- hexagonal neodymium manganese aluminum sulfide (Nd₃MnAlS₇) in P6₃, (112̄0)-oriented surface, outermost layer Nd, subsurface NdS₂: r2SCAN vertical relaxation of surface neodymium (negative towards the centre of the slab) -0.43 Å
- AgInTe2 in I-42d, Ag on In's site: r2SCAN+rVV10 with HSE06 band edges no. of unpaired electrons for defect charge 0 0.00, no. of unpaired electrons for defect charge -1 1, no. of unpaired electrons for defect charge -2 0.00